rev-vdW-DF2 gives Cd4ZnS5 [I-4m2] a cell volume per atom of 24.5 Å^3/atom.
SevenNet-0 (machine-learned potential) gives KSiO$_2$H [Cmcm] (remark: doubtful: it relaxed to a cell whose proportions differ from the given one's by over 8%; without LO-TO splitting) an ω$_{max}$(Γ) of 2065 cm⁻¹.
r2SCAN gives Al$_5$PdY$_3$ [P$\bar{6}$2m] a ΔH$_f$ of -0.73 eV per atom.
HISS predicts that Ba$_2$N$_2$Br [C2/c] (uniaxial [100] strain of -1.6%) has a cell volume per atom of 24.7 Å^3/atom.